DFT results

According to transition-state theory on r2SCAN+rVV10 (no better than guessing on published processes), the initial uptake of (2,4-dimethylpentadienyl)(ethylcyclopentadienyl)ruthenium after the inhibitor acetylacetone (enol) (100 Pa; a layer with a one-molecule gap in each cell wherever it stays) on bare Ru(0001) versus methylated amorphous SiO2 (a model of SiOCH), with 2.8 Si-CH3 and 1.4 OH per nm² (precursor at 10 Pa) (remark: this method missed its lab check on sticking probabilities; first steps on ideal surfaces, not a film's selectivity; one patch of a glass that a learned potential made; the limits are for a further step that takes 1 s or no time; the slab may have a lower form; this approach missed its lab check on selectivity; uptake on Ru(0001) may be too high; uptake on SiOCH may be too low) has a lower limit of log10 of the uptake-rate ratio Ru(0001)/SiOCH at 150 °C of 11.2 and a maximum log10 ratio of uptake rates, Ru(0001) over SiOCH, at 150 °C (upper bound) of 12.7.